Calculated properties

* Rb3AgMg4Sb4 in I4mm: r2SCAN meta-GGA E<sub>form</sub> -0.56 eV per atom
* hexagonal ScPt<sub>2</sub>Al<sub>3</sub> in P6/mmm, #191: DFT (PBEsol) ab-plane ρ × λ 14.76 10⁻¹⁶ Ω m², product of resistivity and electron mean free path along the c direction 12.59 10⁻¹⁶ Ω m², Hill-averaged Poisson ratio 0.283, isotropic aggregate V<sub>P</sub> 5.289 km s⁻¹, shear sound speed (polycrystalline) 2.909 km s⁻¹, Θ<sub>D</sub> (elastic) 379.8 K
* Mg2Hg2SSe3 in P3m1, -3% biaxial strain in the (10-10) plane: HSE06 hybrid DFT softest optical mode frequency at q = 0 (negative if unstable) 19.19 cm^-1
* orthorhombic LaNi<sub>2</sub>SbC in Cmcm, #63: r2SCAN meta-GGA E<sub>form</sub> -0.40 eV per atom
* tetragonal Cr<sub>2</sub>IrAu<sub>5</sub> in I4/mmm, #139: r2SCAN meta-GGA mass per unit volume 16.29 g/cm3, average distance from each atom to its closest neighbor 2.844 Å, lattice parameter a 5.688 Å, c 8.071 Å, average bond length from Ir to its 12 closest atoms 2.847 Å, average bond length from Au to its 12 closest atoms 2.847 Å
* SrLiSF in P4/nmm: DFT (PBEsol) volume 17.0 Å³/atom
* Y4HfZr3Sb4 in C2/m: DFT (PBEsol) density of states within about 0.4 eV of the Fermi energy 0.888 states/eV per atom, shear modulus (VRH average) 45.41 GPa, isotropic Young's modulus in the Voigt–Reuss–Hill (VRH) scheme 116.4 GPa, maximum zone-centre vibrational frequency of the computational cell 223.7 cm^-1, formation energy referenced to the I4/mmm phases of YZrSb and YHfSb -0.075 meV/atom, Hill-averaged Poisson ratio 0.281
* HgZn3Te3S in Cm: r2SCAN+D3(BJ) volume 27.3 Å³/atom